The band of the antisymmetric deformation of CH3 bonded to Si (4 modes per cell) at the reacting site before the step O-H* + SiMe3(NMe2) → O-SiMe3* + HNMe2 on α-cristobalite SiO2(101) with 2.4 OSiMe3 and 2.4 OH per nm² (1.6 nm² cell) was studied in rev-vdW-DF2 (remark: such values missed their lab check in r2SCAN+rVV10; one of several forms of this termination), where its intensity-weighted centroid of the harmonic frequencies equals 1409 cm⁻¹.